First-principles data

formula & system & functional & mean Bader charge of Gd [e] & mean Bader charge of Hf [e] & mean Bader charge of Zr [e] & mean Bader charge of O [e] \\
\hline
Gd-doped antipolar orthorhombic Pbca Hf$_{0.5}$Zr$_{0.5}$O$_{2}$ with 12.5% Gd on the cation sites and 3.12% charge-compensating O vacancies on the O sites & in-plane lattice fixed to the polar phase's (001) plane at +2% biaxial strain, most stable orientation of this phase, one Hf$_{14}$Zr$_{14}$Gd$_{4}$O$_{62}$ special quasirandom structure & r2SCAN+rVV10 & 2.21 & 2.72 & 2.68 & -1.36 \\